Calculations on rhombohedral V2HfC2 (R-3m, #166) with PBEsol yield a volume of 11.4 Å³ per atom.